Calculated properties

r²SCAN+rVV10 run on α-cristobalite SiO2(101) with 4.9 single silanols per nm², band of the bend of OH bonded to Si (mixed with the Si-O stretch of OH bonded to Si; motion of the slab's own bonds; 2 modes per cell) at the reacting site before the step O-H* + SiMe3(OMe) → O-SiMe2(OMe)* + CH4, 1.6 nm² cell (remark: not checked against measurements) finished: infrared intensity (per cell, field normal to the surface) = 1.9 km/mol
DD-r²SCAN run on diamond cubic silicon (Fd3̄m), Cd_Si, net spin 3 μB at charge +1 and 2 μB at charge 0 (remark: the spin is unsure; from an extrapolated curve; such barriers missed their lab check, and real ones can be far lower) finished: classical capture barrier from the configuration-coordinate curves (electron capture at charge +1) = 1.25 eV, classical capture barrier from the configuration-coordinate curves (hole capture at charge 0) = 0.01 eV
rev-vdW-DF2 run on pristine Al(111), ordered monolayer of the thiol C12H10S (R-SH → RS* + ½ H2, R = biphenyl-4-yl), 3.63 molecules per nm², 1 per cell finished: mean number of bonds to the surface = 2 per molecule, mean bond length from the molecule's S to the surface's Al = 2.46 Å
optB88-vdW//rev-vdW-DF2 run on reaction Ni(Me-amd)2* → Ni(Me-amd)* + Me-amd* on Al/Ni-terminated NiAl(110) precovered with 11.0 H per nm², 1.64 nm² cell, Me-amd: N,N'-dimethylacetamidinate (remark: the same calculation in rev-vdW-DF2 missed its lab check on clean surfaces' barriers; the barrier may be far too high, as the path may not begin at the reactant's lowest pose) finished: activation barrier from the adsorbed reactant = 1.32 eV, energy of the transition state relative to the gas-phase reactant = -2.26 eV
rev-vdW-DF2 run on pristine Ag(111), ordered monolayer of the phosphonic acid C4H11O3P (R-PO(OH)2 → RPO3* + H2, R = butyl), 4.63 molecules per nm², 1 per cell (remark: not checked against measurements) finished: reaction energy per molecule (from the uncoated surface and the gas, negative if favourable) = 0.19 eV, reaction energy per area (from the uncoated surface and the gas, negative if favourable) = 0.9 eV/nm², work function of the uncoated surface = 4.77 eV
LAK on r²SCAN geometries run on amorphous InZnO_x (In/Zn = 1/1), O atom (bonded to 2 In and 2 Zn; 3.21 Å from the defect) at an O vacancy with one H 4.6 Å away (charge -1; as H on metal; the missing O was bonded to 3 In and 1 Zn; the metals nearest to the vacant site are In at 1.7 Å, In at 2.3 Å, In at 2.5 Å, In at 2.5 Å and Zn at 3.5 Å) (remark: such values missed their lab check; a learned potential made the glass; it may ionize in a larger cell; metals trap two of the electrons, and in HSE06 such forms are almost never as stable as charge +1; the sign means little, as η is near 1) finished: quadrupole coupling C_Q of ¹⁷O = -1.21 MHz
G0W0@r²SCAN + r²SCAN+rVV10 relaxation energies run on cristobalite-like germanium diselenide (I4̄2d), Niᵢ (remark: a lower state may be missing; less sure for a partly filled d or f shell; not converged with the cell's size; not checked against measurements) finished: transition level above valence band (+1/0) = 1.60 eV
DFT (r2SCAN) run on amorphous In-Ga-Zn-O (In:Ga:Zn = 1:4:1), Ga atom (bonded to 5 O; 3.73 Å from the defect) at an O vacancy (charge +2; the missing O was bonded to 3 Ga; nearest metals Ga at 2.4 Å, Ga at 2.7 Å, Ga at 2.9 Å, Ga at 3.3 Å and Ga at 3.5 Å) (remark: such values missed their lab check; a learned potential made the glass) finished: quadrupole coupling C_Q of ⁷¹Ga = -10.4 MHz, field-gradient asymmetry η = 0.54